indium monoarsenide (F-43m), Shockley partial with its Burgers vector at 30° to the dislocation line, Burgers vector 1/6⟨112⟩, line along ⟨110⟩, glide plane (111), core structure: glide set, with its core atoms paired along the line, dipole array with cores 21 Å apart by HSE06 on r2SCAN geometries (remark: not checked against measurements; the cell has little or no gap, so it may not be converged) -> total energy per unit length of dislocation line, E_core + E_el + E_SF, As/In core average 0.313 eV/Å
cadmium(II) telluride (F-43m), Shockley partial with its Burgers vector at 90° to the dislocation line, 1/6⟨112⟩(111) slip system, line along ⟨110⟩, most stable core structure found, dipole array with a core–core distance of 21 Å by HSE06 on r2SCAN geometries (remark: not checked against measurements; the cell has little or no gap, so it may not be converged; a split core, whose energy depends on the cell) -> total energy per unit length of dislocation line, E_core + E_el + E_SF, Cd/Te core average 0.348 eV/Å
gallium monoarsenide (F-43m), Lomer dislocation, Burgers vector 1/2⟨110⟩, line along ⟨110⟩, glide plane (001), core structure: 5/7 ring, dipole array with cores 20 Å apart by dielectric-dependent r2SCAN hybrid on r2SCAN geometries (remark: not checked against measurements; the crystal between the cell's cores is strongly sheared) -> dislocation line energy (core + elastic), average of the As and Ga cores 1.081 eV/Å
germanium (Fd-3m), positive Frank partial dislocation, Burgers vector 1/3⟨111⟩, line along ⟨110⟩, fault plane (111), core structure: 5/7 ring, with every atom fourfold, dipole array with cores 20 Å apart by HSE06 on r2SCAN geometries (remark: not checked against measurements; the cell has little or no gap, so it may not be converged) -> E_core + E_el + E_SF per unit length of dislocation 0.957 eV/Å
Si (Fd-3m), perfect screw dislocation, Burgers vector 1/2⟨110⟩, line along ⟨110⟩, lowest core structure found, dipole array with cores 19 Å apart by dielectric-dependent r2SCAN hybrid on r2SCAN geometries (remark: not checked against measurements; a split core, whose energy depends on the cell; the lowest core is split in two, so its energy depends on the cell) -> line energy of the dislocation, sum of core energy and elastic strain energy 0.872 eV/Å
elemental tantalum (Im-3m), 71° mixed dislocations with b = 1/2⟨111⟩, Burgers vector b = 1/2⟨111⟩, line direction ξ = ⟨111⟩, glide on (110), dipole supercell, d_core–core = 23 Å by RPBE on PBEsol geometries (remark: not checked against measurements) -> line energy of the dislocation, sum of core energy and elastic strain energy 1.059 eV/Å
indium mononitride (P63mc), c-type screw dislocation threading along [0001], Burgers vector b = [0001], ξ ∥ [0001], most stable core structure found, periodic dipole array, core–core distance 20 Å by HSE06 on r2SCAN geometries (remark: not checked against measurements; the cell has little or no gap, so it may not be converged; a split core, whose energy depends on the cell) -> line energy of the dislocation, sum of core energy and elastic strain energy 2.379 eV/Å
gallium monophosphide (F-43m), non-dissociated 60° dislocation, Burgers vector 1/2⟨110⟩, line along ⟨110⟩, glide plane (111), core structure: glide set, with a 5/7 ring and a single period, dipole array with cores 19 Å apart by HSE06 on r2SCAN geometries (remark: not checked against measurements) -> dislocation line energy (core + elastic), average of the Ga and P cores 1.094 eV/Å
aluminium arsenide (F-43m), Frank partial bounding an intrinsic stacking fault, (111) stacking fault bounded by 1/3⟨111⟩ partials running along ⟨110⟩, minimum-energy core found, arrayed dipoles with a core-to-core spacing of 17 Å by dielectric-dependent r2SCAN hybrid on r2SCAN geometries (remark: not checked against measurements; a split core, whose energy depends on the cell) -> total energy per unit length of dislocation line, E_core + E_el + E_SF, Al/As core average 1.096 eV/Å
indium monophosphide (F-43m), Lomer dislocation, Burgers vector 1/2⟨110⟩, line along ⟨110⟩, glide plane (001), core structure: 5/7 ring, dipole array with cores 21 Å apart by HSE06 on r2SCAN geometries (remark: not checked against measurements; the crystal between the cell's cores is strongly sheared) -> dislocation line energy (core + elastic), average of the In and P cores 0.964 eV/Å
hafnium metal (P63/mmc), edge dislocation of the (0001)⟨11-20⟩ slip system, 1/3⟨11-20⟩(0001) slip system, line direction ξ = ⟨1-100⟩, dipole supercell with cores 27 Å apart by PBEsol (remark: not checked against measurements) -> line energy of the dislocation, sum of core energy and elastic strain energy 0.873 eV/Å, Kb²/4π 0.370 eV/Å, dislocation formation volume per unit length 2.1 Å³/Å
BN (F-43m), 30° Shockley partial, Burgers vector 1/6⟨112⟩, line along ⟨110⟩, glide plane (111), lowest core structure found, dipole array with cores 12 Å apart by dielectric-dependent r2SCAN hybrid on r2SCAN geometries (remark: not checked against measurements; the cell has little or no gap, so it may not be converged; an electronic state is unsure) -> total energy per unit length of dislocation line, E_core + E_el + E_SF, B/N core average 1.586 eV/Å
carborundum (P63mc), 30° Shockley partial dislocation on the basal plane, 4H polytype, Burgers vector 1/3⟨1-100⟩, line along ⟨11-20⟩, glide plane (0001), core structure: glide set, with its core atoms paired along the line, dipole array with cores 17 Å apart by dielectric-dependent r2SCAN hybrid on r2SCAN geometries (remark: not checked against measurements) -> total energy per unit length of dislocation line, E_core + E_el + E_SF, C/Si core average 1.050 eV/Å
zinc monoselenide (F-43m), perfect 0° (screw) dislocation, Burgers vector b = 1/2⟨110⟩, ξ = ⟨110⟩, lowest-energy core configuration among those tried, dipole supercell, d_core–core = 20 Å by HSE06 on r2SCAN geometries (remark: not checked against measurements) -> line energy of the dislocation, sum of core energy and elastic strain energy 0.536 eV/Å
carbon (Fd-3m), Shockley partial with its Burgers vector at 30° to the dislocation line, Burgers vector 1/6⟨112⟩, line along ⟨110⟩, glide plane (111), core structure: glide set, with its core atoms paired along the line, dipole array with cores 11 Å apart by dielectric-dependent r2SCAN hybrid on r2SCAN geometries (remark: not checked against measurements) -> E_core + E_el + E_SF per unit length of dislocation 1.631 eV/Å